{"compound": "cubic CaCu3Ga2Nb2O12", "space_group": "Pn-3", "method": "r2SCAN meta-GGA", "ΔHf [eV per atom]": -2.11}
{"compound": "hexagonal ZrCr3Ge2", "space_group": "P6_3/mmc", "method": "r2SCAN meta-GGA", "mean imaginary dielectric constant ε₂ due to interband transitions at wavelengths of 800 to 2500 nm": 30}
{"compound": "RbKNaBi", "space_group": "P63mc", "method": "r2SCAN+rVV10", "electron effective mass [m₀]": 0.11}
{"compound": "orthorhombic C7H8N4", "space_group": "P2_12_12", "method": "r2SCAN+rVV10", "pressure derivative of the band gap [meV/GPa]": -190, "theoretical V(dE_g/dV) [eV]": 2.26, "theoretical dE_g^dir/d ln V [eV]": 2.17, "K [GPa]": 11.9}